Crystal	Symmetry	Method	dip position in the reflection spectrum [nm]	Reflectivity at the dip [%]
Y4RhS3	Cmmm	r2SCAN	670	25
tetragonal Ti3Ir2Zn	P4/mmm, #123	r2SCAN	440	43
orthorhombic K3Au2	Immm, #71	r2SCAN	560	17
orthorhombic BaPd2Ge	Cmcm, #63	r2SCAN	420	39
hexagonal Au2ZnGa2	P63/mmc, #194	r2SCAN	520	64
tetragonal SrRhPdGe2	I-4m2, #119	r2SCAN	490	36
L12 CrPt3	Pm-3m, #221	r2SCAN	420	56
Ti3Al2O	P4132	r2SCAN	390	43